At the r²SCAN+rVV10 level, a neutral Zn-on-Bi antisite defect (Zn_Bi) (4-fold site) in Bi4ZnMgCa2 (I-4m2, #119) (32-atom supercell, elemental reference states) shows an E_form of 1.91 eV.

According to HSE, Si2GeSn (Fmm2, #42) has a calculated max. energy gap near EF of 0.331 eV and a calculated highest occupied to lowest unoccupied eigenvalue gap of 0.331 eV.

According to PBEsol+DMFT, a Mn substitutional on Cu (Mn_Cu) in Al6CuAg (Fm-3m, #225) (sublattice concentration 1/4) has a largest persistent d-electron local moment in the paramagnet of 2.477 μ_B and a max. instantaneous d moment of 2.949 μ_B.

At the optPBE-vdW level, a (010)-oriented GaZn3Cu surface (Cmcm, #63) (slab thickness = 23.0 Å) shows a WF of 4.29 eV.

At the PET-OMAD-S (machine-learned potential) level, a Sc substitutional on Zr (Sc_Zr) (site 1 of 2) in ZrHfSe2Te2 (P3m1, #156) (sublattice concentration 1/6) (remark: doubtful: it includes the strain energy of another functional's geometry) shows a substitutional energy of -0.26 eV.

At the PBEsol+SOC level, InPd2Np2 (P4/mbm, #127) (remark: not the ground state) shows a magnetic moment of 1.35 μB per atom.

According to HSE, a neutral Cu-on-Sn antisite (5-fold site) in Au2CuSn4 (C2/m) (28-atom cell) has a DOS near EF (about ±0.4 eV) of 0.336 states/eV per atom.

According to r²SCAN+rVV10, a neutral O monovacancy (V_O) (6-fold site) in TaCrSr2O6 (I4/m, #87) (30-atom supercell, elemental reference states) (remark: not the ground state; doubtful: it includes the strain energy of another functional's geometry) has an E_form of 6.37 eV.